Computed values

Within r²SCAN-D4/SMD//B3LYP-D4, aqueous hydrolysis of the silicon–nitrogen bond by H2O in silicon nitride modeled as the SiF3-N(SiH3)2 cluster (2 further explicit waters, in pure water, associative path) (remark: this method missed its lab check; the change with temperature is unreliable; ωB97M-V's Si-N barriers are far below those from measured etch rates) is found to have a log10 of the Eyring rate per bond in s⁻¹ (80 °C, in pure water) of 6.0 and a log10 of the Eyring rate per bond in s⁻¹ (160 °C, in pure water) of 5.6. the aqueous oxidation of the Si-H bond of Si(OSiH3)3-H (a cluster model of silicon's native oxide) by H2SO5 (3 further explicit waters, etchant at 1 mol/L, its parts already together, multistep oxidation) was studied in ωB97M-V/C-PCM//B3LYP-D4 (remark: this method missed its lab check; the change with temperature is unreliable), where its log10 of the Eyring rate per bond in s⁻¹ (80 °C, 1 mol/L of preassociated etchant) equals -8.8 and its log10 of the Eyring rate per bond in s⁻¹ (130 °C, 1 mol/L of preassociated etchant) equals -7.4. the aqueous SiF3-CH2CH2SiH3 + OH⁻ reaction (Si-C bond broken, SiC or SiCO cluster model) (3 further explicit waters, etchant at 1 mol/L, associative path) was studied in PBE0-D3(BJ)/SMD//B3LYP-D4 (remark: this method missed its lab check; the change with temperature is unreliable), where its log10 of the Eyring rate per bond in s⁻¹ (80 °C, 1 mol/L of etchant) equals -7.8. Within ωB97M-V/SMD//B3LYP-D4, aqueous-phase scission of the silicon–germanium bond in SiH(GeH3)F-GeH3 (a molecular model for SiGe) by HF (3 further explicit waters, etchant at 1 mol/L, associative path) (remark: this method missed its lab check; ωB97M-V's barriers for Ge and SiGe are far above those from measured etch rates) is found to have a log10 of the Eyring rate per bond in s⁻¹ (25 °C, 1 mol/L of etchant) of 0.0 and a log10 of the second-order Eyring rate constant per bond in L mol⁻¹ s⁻¹ (25 °C, dilute limit) of 0.0.